interstitial H near the interface of SiO2 on the polar faces of Al0.25Ga0.75N, 4.8 Å into the Al0.25Ga0.75N from interface 2, the N face, (000-1), of Al0.25Ga0.75N against SiO2, bonded to 1 N at charge +1, bonded to 3 Al at charge -1 | r2SCAN (remark: one site in one model; the same calculation in HSE06 missed its lab check) | +1/-1 CTL relative to the Al0.25Ga0.75N VBM 2.14 eV